With DFT-r2SCAN, we obtain for hexagonal intermetallic CaHgSn in P6₃mc (temperature: 300) a S (undoped, 300 K, both scattering models in agreement) of 0 μV/K. Calculations on hexagonal intermetallic CaAuBi in P6₃mc with DFT-r2SCAN yield a S (undoped, 300 K, both scattering models in agreement) of 0 μV/K. Calculations on tetragonal intermetallic CaMgPb in P4/nmm (temperature: 300) with DFT-PBE yield a S (undoped, 300 K, both scattering models in agreement) of 0 μV/K.